Calculated properties

(311)-oriented Ni2B surface (space group Fm-3m), film 8.7 angstroms in thickness / r2SCAN+rVV10 / work function φ 4.59 eV
(110)-oriented Ru4RhPt3 surface (space group P4mm), film 9.5 angstroms in thickness / HISS / work function φ 5.32 eV
TaMn2S6 (space group C2/m), sheet, 2 layers / r2SCAN meta-GGA / work function φ 5.33 eV
(110)-oriented face-centered cubic Ru surface, film 4.0 angstroms in thickness / AM05 / work function φ 3.98 eV; vs observed: Ru (hcp, P63/mmc): work function 4.71 eV (298 K)
(110)-oriented Ca4YSe5 surface (space group I4/mmm), film 11.6 angstroms in thickness / r2SCAN+D3(BJ) / work function φ 2.28 eV
ScZr2Co (space group Pnma), (100) surface, 9.2 Å film / HSE06 hybrid DFT / work function φ 3.46 eV
(010)-oriented HfTiSiGe surface (space group P21/m), film 3.7 angstroms in thickness / r2SCAN meta-GGA / work function φ 4.10 eV
(10-11)-oriented La4Zn2In surface (space group R-3m), film 8.9 angstroms in thickness / HSE03 / work function φ 2.83 eV
ordered Zr0.25Ti0.75Te2 (space group R-3m), atomically thin sheet, thickness 1 layer / r2SCAN+D3(BJ) / work function φ 4.99 eV
(110)-oriented Rh5Pt3 surface (space group P4/mmm), film 3.8 angstroms in thickness / DFT (PBEsol) / work function φ 5.66 eV
(110)-oriented Ta3W4Cr surface (space group P4/mmm), film 4.5 angstroms in thickness / HSE06 hybrid DFT / work function φ 4.70 eV
RhPt3 (space group I4/mmm), (100) surface, 9.7 Å film / r2SCAN+SOC / work function φ 5.54 eV
(010)-oriented Sc6AsS5 surface (space group C2/m), film 11.0 angstroms in thickness / DFT (PBEsol) / work function φ 3.01 eV
(010)-oriented monoclinic WP2 surface, film 6.3 angstroms in thickness / SOGGA / work function φ 4.79 eV
(100)-oriented Fe2PdNi surface (space group I4/mmm), film 3.6 angstroms in thickness / r2SCAN meta-GGA / work function φ 4.34 eV
(100)-oriented SrAuIn surface (space group Pnma), film 11.5 angstroms in thickness / DFT (PBEsol) / work function φ 3.84 eV
CaPdBN (space group P4/nmm), (100) surface, 16.8 Å film / r2SCAN+SOC / work function φ 3.14 eV
(111)-oriented Pd2Si surface (space group Fm-3m), film 13.1 angstroms in thickness / HISS / work function φ 4.42 eV; vs observed: Pd2Si (P-62m): work function 5.1 eV
(10-10)-oriented Y3Rh2PdIn3 surface (space group P-62m), film 19.4 angstroms in thickness / DFT (PBEsol) / work function φ 3.40 eV
(010)-oriented CrAl surface (space group Pnma), film 8.3 angstroms in thickness / DFT (PBEsol) (remark: doubtful) / work function φ 4.60 eV
Au3Cu (space group R-3m), (11-20) surface, 8.5 Å film / vdW-DF3-opt2 / work function φ 5.24 eV
Ta2WGe3Si3 (space group C2), (001) surface, 13.2 Å film / optB88-vdW / work function φ 4.47 eV
(110)-oriented Nb2Au3 surface (space group I4/mmm), film 6.1 angstroms in thickness / DFT (PBEsol) / work function φ 4.55 eV
Sc3CuAl2, (101)-oriented slab, thickness ≈ 12 Å, indexed as {310} in the underlying cubic cell, Ga substituted for the outermost Al / r2SCAN meta-GGA / work function φ 3.60 eV
half-Heusler MgPdSb (space group F-43m), (110) surface, 11.1 Å film / DFT (PBEsol) / work function φ 4.38 eV
(001)-oriented BaAgSi surface (space group P213), film 10.2 angstroms in thickness / TASK / work function φ 2.88 eV
(11-20)-oriented CoAu2CuSn4 surface (space group P3m1), film 10.3 angstroms in thickness / DFT (PBEsol) / work function φ 4.53 eV
(100)-oriented Pd6CuZn2 surface (space group Fmmm), film 8.0 angstroms in thickness / SOGGA / work function φ 4.95 eV
LaIrPtSi2 (space group P4/nmm), (100) surface, 6.3 Å film / DFT (PBEsol) / work function φ 4.07 eV
Sc2Ni6Si, (100)-oriented slab, thickness: approx. 8 Å, indexing: ordered cell, substitution: Pt for outermost Ni / DFT (PBEsol) / work function φ 4.62 eV
(110)-oriented Nb2Mo2CN3 surface (space group P2/m), film 5.1 angstroms in thickness / r2SCAN meta-GGA / work function φ 3.74 eV
(100)-oriented HfTaSi surface (space group P4/nmm), film 11.3 angstroms in thickness / HISS / work function φ 4.34 eV